Calculated properties

DFT-r2SCAN run on a-In–Ga–Zn–O with cation ratio In:Ga:Zn = 3:1:2, O atom (bonded to 2 In, 1 Ga and 1 Zn; 2.75 Å from the defect) at interstitial H (charge +1; as a hydroxyl; nearest metals Ga at 2.7 Å, In at 2.8 Å, In at 2.8 Å, In at 2.8 Å and Zn at 2.9 Å) (remark: not checked against measurements; a learned potential made the glass; includes a lasting rearrangement of the glass; without the cell's charged background, about 0.2 eV higher per unit of positive charge; with the core hole its sign may differ) finished: initial-state O 1s binding-energy shift (relative to its element's mean in the defect-free film) = 0.58 eV, initial-state O 1s binding-energy shift (relative to the same atom without the defect) = 0.34 eV
DFT-r2SCAN run on a-InGaZnO4 (cooling rate 270 K/ps), O atom (bonded to 3 In and 1 Ga; 3.94 Å from the defect) at an O vacancy (charge 0; the missing O was bonded to 2 In and 2 Zn; nearest metals Zn at 1.7 Å, In at 1.9 Å, In at 2.1 Å, Zn at 2.6 Å and Zn at 3.2 Å) (remark: not checked against measurements; a learned potential made the glass; with the core hole its sign may differ) finished: initial-state O 1s binding-energy shift (relative to its element's mean in the defect-free film) = 0.36 eV, initial-state O 1s binding-energy shift (relative to the same atom without the defect) = -0.07 eV
DFT-r2SCAN run on amorphous In-Zn-O with In:Zn = 1:5, O atom (neighbours Zn at 1.99 Å (which has 4 O), Zn at 2.01 Å (3 O), Zn at 2.05 Å (4 O), In at 2.12 Å (5 O); 2.96 Å from the defect) at an O vacancy holding one H (charge -1; as H on metal; the missing O was bonded to 4 Zn; nearest metals Zn at 1.8 Å, Zn at 1.9 Å, Zn at 2.1 Å, Zn at 2.7 Å and Zn at 3.1 Å) (remark: not checked against measurements; a learned potential made the glass; it may ionize in a larger cell; metals trap two of the electrons, and in HSE06 such forms are almost never as stable as charge +1; without the cell's charged background, about 0.2 eV higher per unit of positive charge; with the core hole its sign may differ) finished: initial-state O 1s binding-energy shift (relative to its element's mean in the defect-free film) = 0.08 eV, initial-state O 1s binding-energy shift (relative to the same atom without the defect) = -0.31 eV
DFT-r2SCAN run on amorphous In-Ga oxide (In:Ga = 1:1), O atom (bonded to 3 In; 3.92 Å from the defect) at interstitial H (charge -1; as H on metal; nearest metals In at 1.8 Å, Ga at 2.3 Å, Ga at 2.9 Å, In at 3.0 Å and Ga at 3.2 Å) (remark: not checked against measurements; a learned potential made the glass; usually not the lowest form at this charge; without the cell's charged background, about 0.2 eV higher per unit of positive charge; with the core hole its sign may differ) finished: initial-state O 1s binding-energy shift (relative to its element's mean in the defect-free film) = -0.15 eV, initial-state O 1s binding-energy shift (relative to the same atom without the defect) = -0.18 eV
PBEsol on HSE06 geometries run on orthorhombic Hf0.5Zr0.5O2(100) on amorphous Al2O3, model's only O atom bonded to three Al and one Hf in the amorphous Al2O3 in a stack (remark: atoms' shifts narrowly missed their lab check; one small model of the interface; the alloy is an ordered stand-in; includes this model's interface dipole) finished: initial-state O 1s binding-energy shift (relative to the mean line inside the orthorhombic Hf0.5Zr0.5O2) = 0.14 eV
DFT-r2SCAN run on a-In–Ga–Zn–O with cation ratio In:Ga:Zn = 2:1:2, O atom (bonded to 1 In and 3 Zn; 2.99 Å from the defect) at an O vacancy (charge +2; the missing O was bonded to 1 Ga and 3 Zn; nearest metals Ga at 2.1 Å, Zn at 2.2 Å, Zn at 2.3 Å, Zn at 2.7 Å and Zn at 3.2 Å) (remark: not checked against measurements; a learned potential made the glass; includes a lasting rearrangement of the glass; without the cell's charged background, about 0.2 eV higher per unit of positive charge; with the core hole its sign may differ) finished: initial-state O 1s binding-energy shift (relative to its element's mean in the defect-free film) = 0.25 eV, initial-state O 1s binding-energy shift (relative to the same atom without the defect) = 0.28 eV
DFT-r2SCAN run on amorphous Ga-Zn-O with Ga:Zn = 5:1, O atom (bonded to 2 Ga and 1 Zn; 3.02 Å from the defect) at an O vacancy (charge 0; the missing O was bonded to 3 Ga; nearest metals Ga at 1.5 Å, Ga at 1.6 Å, Ga at 2.2 Å, Ga at 3.4 Å and Ga at 3.7 Å) (remark: not checked against measurements; a learned potential made the glass; with the core hole its sign may differ) finished: initial-state O 1s binding-energy shift (relative to its element's mean in the defect-free film) = 0.03 eV, initial-state O 1s binding-energy shift (relative to the same atom without the defect) = -0.08 eV
DFT-r2SCAN run on amorphous Ga-Zn-O with Ga:Zn = 1:2, O atom (bonded to 4 Zn; 2.89 Å from the defect) at an O vacancy holding two H (charge 0; as two H on metals; the missing O was bonded to 1 Ga and 3 Zn; nearest metals Zn at 1.6 Å, Ga at 1.9 Å, Zn at 1.9 Å, Zn at 3.0 Å and Zn at 3.2 Å) (remark: not checked against measurements; a learned potential made the glass; with the core hole its sign may differ) finished: initial-state O 1s binding-energy shift (relative to its element's mean in the defect-free film) = -0.23 eV, initial-state O 1s binding-energy shift (relative to the same atom without the defect) = -0.06 eV
DFT-r2SCAN run on a-In–Ga–Zn–O with cation ratio In:Ga:Zn = 10:1:1, O atom (bonded to 4 In; 2.65 Å from the defect) at interstitial H (charge -1; as H on metal; nearest metals In at 1.8 Å, In at 2.0 Å, Ga at 3.2 Å, In at 3.3 Å and Zn at 3.5 Å) (remark: not checked against measurements; a learned potential made the glass; usually not the lowest form at this charge; without the cell's charged background, about 0.2 eV higher per unit of positive charge; with the core hole its sign may differ) finished: initial-state O 1s binding-energy shift (relative to its element's mean in the defect-free film) = 0.07 eV, initial-state O 1s binding-energy shift (relative to the same atom without the defect) = -0.11 eV
DFT-r2SCAN run on a-In–Ga–Zn–O with cation ratio In:Ga:Zn = 1:2:1, O atom (bonded to 2 In and 2 Zn; 3.46 Å from the defect) at interstitial H (charge -1; as H on metal; nearest metals Zn at 1.5 Å, Ga at 2.1 Å, In at 3.3 Å, Zn at 3.4 Å and Ga at 3.5 Å) (remark: not checked against measurements; a learned potential made the glass; usually not the lowest form at this charge; includes a lasting rearrangement of the glass; without the cell's charged background, about 0.2 eV higher per unit of positive charge; with the core hole its sign may differ) finished: initial-state O 1s binding-energy shift (relative to its element's mean in the defect-free film) = 0.08 eV, initial-state O 1s binding-energy shift (relative to the same atom without the defect) = 0.04 eV
DFT-r2SCAN run on amorphous In2O3, O atom (neighbours In at 2.08 Å (which has 5 O), In at 2.14 Å (6 O), In at 2.18 Å (6 O), In at 2.41 Å (6 O)), melt-quench model no. 1, without defects (remark: not checked against measurements; a learned potential made the glass) finished: initial-state O 1s binding-energy shift (relative to its element's mean in the defect-free film) = 0.79 eV
DFT-r2SCAN run on a-In–Ga–Zn–O with cation ratio In:Ga:Zn = 5:1:3, O atom (bonded to 1 In and 2 Ga; to 1 In, 2 Ga and 1 Zn without the defect; 2.27 Å from the defect) at interstitial H (charge +1; as a hydroxyl; nearest metals Zn at 2.4 Å, In at 2.7 Å, Ga at 2.8 Å, In at 2.8 Å and Zn at 3.0 Å) (remark: not checked against measurements; a learned potential made the glass; without the cell's charged background, about 0.2 eV higher per unit of positive charge; with the core hole its sign may differ) finished: initial-state O 1s binding-energy shift (relative to its element's mean in the defect-free film) = 0.54 eV, initial-state O 1s binding-energy shift (relative to the same atom without the defect) = -0.23 eV